Calculations on a (11-20) film of Ti$_2$SnN (ca. 8 Å thick, in the ordered crystal's own setting, outermost Sn sites occupied by Si) with vdW-DF-cx yield a net magnetic moment μ of 0.01 μ_B/atom.